Calculated properties

compound; symmetry; system; method; remark; result
tetragonal Fe3MnSe4; P-42m, tetragonal; As_Se center, 1 in 16; r2SCAN; doubtful: the cells may be in different spin or electronic states, so their differences needn't come from the stated change; "density of states within about 0.4 eV of the Fermi level 0.496 states/eV per atom; spin polarisation near the Fermi level 20.81 %; net spin moment of the cell 0.624 μB"
orthorhombic NiCrZnO4; Imma, orthorhombic; S_O center (next to 1 Cr, 2 Ni and 1 Zn), 1 in 16; HSE06; -; "density of states within about 0.4 eV of the Fermi level 0.009 states/eV per atom; net spin moment of the cell 16 μB; largest spin moment on one atom 2.602 μB"
tetragonal Ir9ZrSc2; P4/mmm, tetragonal; neutral N_i center, 24-atom cell; r2SCAN; -; density of states within about 0.4 eV of the Fermi level 0.665 states/eV per atom
orthorhombic RuMgAs; Pnma, orthorhombic; neutral Mg_Ru center, 24-atom cell; LDA; -; density of states within about 0.4 eV of the Fermi level 0.426 states/eV per atom
tetragonal VBa3O5; I4/mcm, tetragonal; K_Ba center (10-fold site), 1 in 12; PBEsol; -; "density of states within about 0.4 eV of the Fermi level 0.333 states/eV per atom; spin polarisation near the Fermi level 76.10 %; net spin moment of the cell 2.999 μB; largest spin moment on one atom 0.505 μB"
monoclinic AlCu2S3; Cc, monoclinic; Si_Al center, 1 in 6; PBEsol; -; density of states within about 0.4 eV of the Fermi level 0.454 states/eV per atom
monoclinic Pd3ZrGe3Si; Pm, monoclinic; -; PBEsol; -; density of states within about 0.4 eV of the Fermi level 0.459 states/eV per atom
orthorhombic NiLa2O4; Cmce, orthorhombic; Ba_La center, 12.5% Ba; PBEsol; doubtful: the moment doesn't fit the electron count, so bands are partly filled on this k-mesh; "density of states within about 0.4 eV of the Fermi level 0.231 states/eV per atom; spin polarisation near the Fermi level -30.71 %; net spin moment of the cell 3.566 μB; largest spin moment on one atom 0.721 μB"